formula	space group	system	method	remark	result
AuBaSi	Pmma, no. 51	in the unit cell of SrAuSi	rSCAN	doubtful	D(E) averaged from about 0.2 eV below to about 0.2 eV above E_F 0.315 states/eV per atom
Ga5N4Sb	Cm, no. 8	-	PBEsol	doubtful	D(E) averaged from about 0.2 eV below to about 0.2 eV above E_F 0.136 states/eV per atom
tungsten diboride (WB2)	R-3m, no. 166	-	WC	-	D(E) averaged from about 0.2 eV below to about 0.2 eV above E_F 0.300 states/eV per atom
GeSbZn	P-3m1, no. 164	-	HSE12s+SOC	-	D(E) averaged from about 0.2 eV below to about 0.2 eV above E_F 0.138 states/eV per atom
NSc2Si2Y2	I4/mmm, no. 139	-	HSE06	-	D(E) averaged from about 0.2 eV below to about 0.2 eV above E_F 0.578 states/eV per atom
Ga2Al2N3P	P3m1	+1.6% biaxial strain in the (0001) plane	rev-vdW-DF2	-	D(E) averaged from about 0.2 eV below to about 0.2 eV above E_F 0.046 states/eV per atom; energy relative to the unstrained structure 6.149 meV atom⁻¹; ⟨σ_∥⟩ (tension positive) 4.591 GPa
AlCuTa	P-62m, no. 189	-	PBEsol	-	D(E) averaged from about 0.2 eV below to about 0.2 eV above E_F 0.530 states/eV per atom; VRH shear modulus G 83.15 GPa; E_Hill 215.0 GPa; stiffness matrix element C11 262.0 GPa; stiffness matrix element C12 101.9 GPa; stiffness matrix element C13 147.5 GPa
As2BaIrRu	I-4m2, no. 119	-	PBEsol	-	D(E) averaged from about 0.2 eV below to about 0.2 eV above E_F 0.475 states/eV per atom; VRH shear modulus G 46.59 GPa; E_Hill 119.5 GPa; stiffness matrix element C11 193.6 GPa; stiffness matrix element C12 73.67 GPa; stiffness matrix element C13 57.07 GPa